Calculations on the recoil ejection of O from the surface of amorphous Si$_{2}$N$_{2}$O surface with 1.7 nm⁻² NH$_{2}$, 3.4 nm⁻² OH and 3.4 nm⁻² NH (O atom 2.79 Å below the topmost atom, with 2 O-Si bonds to the surface, 17.06 eV recoil along the outward surface normal, 1.18 nm² cell, 0 K, single trajectory) with r²SCAN molecular dynamics (remark: a learned potential made the glass) yield an O kinetic energy perpendicular to the surface at 43.6 fs of 2.31 eV and an O kinetic energy perpendicular to the surface at 52.6 fs of 2.11 eV.